[PBEsol] Mg6LaSc (space group P4/mmm, #123): lowest optical phonon at the zone centre (negative if imaginary) = 60.42 cm⁻¹, resistivity from phonons at 300 K (in the basal plane) = 21.13 μΩ cm, resistivity from phonons at 300 K (along c) = 26.00 μΩ cm, electron-phonon coupling constant λ = 0.298, electrons' mean free path at 300 K = 7.494 nm
[MACE-MPA-0 (machine-learned potential)] Nb4N5 (space group I4/m, #87), ε_[100] = +1.5%, uniaxial: lowest optical phonon at the zone centre (negative if imaginary) = 89.08 cm⁻¹
[PBEsol] CsRbNa2Ti2O6 (space group Amm2, #38), ε_[100] = +3.6%, uniaxial: lowest optical phonon at the zone centre (negative if imaginary) = 37.99 cm⁻¹, mean electronic relative permittivity = 3.562, long-wavelength refractive index (mean over directions) = 1.887
[PBEsol] CsGeSbCl6 (space group P312), on the lattice of CsGeSbBr6: lowest optical phonon at the zone centre (negative if imaginary) = -113.6 cm⁻¹, mean electronic relative permittivity = 3.086, long-wavelength refractive index (mean over directions) = 1.757, birefringence (extraordinary less ordinary index) = -0.270
[HSE06] Li2TlPO4 (space group I-42m, #121): lowest optical phonon at the zone centre (negative if imaginary) = 45.81 cm⁻¹
[vdW-DF2] AlInSbBi (space group Pmm2): lowest optical phonon at the zone centre (negative if imaginary) = 32.89 cm⁻¹
[PET-MAD-S 1.6 (machine-learned potential)] ordered Sc2In0.5Al0.5 (space group P-6m2, #187), +3% [0001]/[1-100] shear strain: lowest optical phonon at the zone centre (negative if imaginary) = 77.02 cm⁻¹
[r2SCAN+D3(BJ)] In2Ga2Se3Te (space group Cm, #8), under biaxial strain of +1% in the (100) plane: lowest optical phonon at the zone centre (negative if imaginary) = 44.21 cm⁻¹
[PET-OMAD-S+D3(BJ) (machine-learned potential)] Ag3VSSe3 (space group R3m, #160): lowest optical phonon at the zone centre (negative if imaginary) = 33.04 cm⁻¹
[PET-OMAD-S (machine-learned potential)] CdHgZn2Te4 (space group I-4, #82): lowest optical phonon at the zone centre (negative if imaginary) = 32.50 cm⁻¹
[PET-OMAD-S (machine-learned potential)] Ca4PbTeSe4 (space group I4/m, #87): lowest optical phonon at the zone centre (negative if imaginary) = 46.33 cm⁻¹
[rigid-ion Morse (force field)] rutile SnO2 (space group P42/mnm), +0.75% biaxial strain in the (100) plane: lowest optical phonon at the zone centre (negative if imaginary) = 171.1 cm⁻¹